Simulation summary

## CaFe4O6 (space group Cmcm)
r2SCAN+U results
net magnetic moment μ: 0.00 Bohr magnetons per atom

## FeIr2Al8 (space group Immm)
r²SCAN results
net magnetic moment μ: 0.00 Bohr magnetons per atom

## C12H8CoN4O2 (space group #14)
r2SCAN+rVV10 results
net magnetic moment μ: 0.00 Bohr magnetons per atom

## Ca3Ti2Si3O12 (space group Ia-3d)
r2SCAN+U results
net magnetic moment μ: 0.00 Bohr magnetons per atom

## potassium silver plutonium telluride (K2Ag2PuTe4) (space group #12)
r2SCAN+rVV10 results
net magnetic moment μ: 0.00 Bohr magnetons per atom

## RbLi6OsO6 (space group R-3m)
r²SCAN results
net magnetic moment μ: 0.00 Bohr magnetons per atom

## Pa2GeSbH2 (space group #164)
r²SCAN results
net magnetic moment μ: 0.00 Bohr magnetons per atom

## lutetium neptunium oxide (LuNpO3) (space group #62)
r2SCAN+U results
net magnetic moment μ: 0.00 Bohr magnetons per atom

## Ca2MnNi3Ge4 (space group P-4m2)
r²SCAN results
net magnetic moment μ: 0.00 Bohr magnetons per atom

## Ti5Rh4In intermetallic (space group #123)
r²SCAN results
net magnetic moment μ: 0.00 Bohr magnetons per atom

## sodium cadmium chromium fluoride (NaCd2CrF8) (space group #65)
r2SCAN+U results
net magnetic moment μ: 0.25 Bohr magnetons per atom

## hafnium titanium antimonide (HfTiSb) (space group #62)
r²SCAN results
net magnetic moment μ: 0.00 Bohr magnetons per atom

## hafnium manganese cobalt boride (Hf2MnCo5B2) (space group #127)
r²SCAN results
net magnetic moment μ: 0.55 Bohr magnetons per atom

## EuPd2Sn2 intermetallic (space group #129)
r²SCAN results
net magnetic moment μ: 0.00 Bohr magnetons per atom

## MnNiIO6 (space group #15)
r2SCAN+U results
net magnetic moment μ: 0.67 Bohr magnetons per atom

## strontium yttrium iron oxide (Sr2YFe3O8) (space group #123)
r2SCAN+U results
net magnetic moment μ: 0.00 Bohr magnetons per atom

## MgZr2Cu2 intermetallic (space group #127)
r²SCAN results
net magnetic moment μ: 0.00 Bohr magnetons per atom

## strontium indium plutonium oxide (SrInPuO6) (space group #163)
r²SCAN results
net magnetic moment μ: 0.11 Bohr magnetons per atom

## CaNi9Sn2 intermetallic (space group #127)
r²SCAN results
net magnetic moment μ: 0.00 Bohr magnetons per atom

## Ni2Pt intermetallic (space group #63)
r²SCAN results
net magnetic moment μ: 0.66 Bohr magnetons per atom

## FeIr2Cu (space group C2/m)
r²SCAN results
net magnetic moment μ: 0.00 Bohr magnetons per atom

## potassium lithium plutonium chloride (K2LiPuCl6) (space group #14)
r2SCAN+U results
net magnetic moment μ: 0.50 Bohr magnetons per atom

## La3MgFe8 intermetallic (space group #160)
r²SCAN results
net magnetic moment μ: 1.43 Bohr magnetons per atom

## La4YMg5 (space group P4/mmm)
r²SCAN results
net magnetic moment μ: 0.00 Bohr magnetons per atom